Calculated properties

With r2SCAN, we obtain for the (001) surface of U2RuC2 (I4/mmm) (6.2 Å film) a work function of 3.4 eV.

Calculations on Se-site S (site 4 of 5) in Hf3V2Se10 (P-1) (1 in 20) with rVV10 yield a lattice constant a of 3.672 Å, a lattice constant b of 8.791 Å, a lattice constant c of 11.47 Å, a mean distance from the doped site to its 3 nearest neighbours of 2.508 Å and a change in volume per atom of -0.349 %.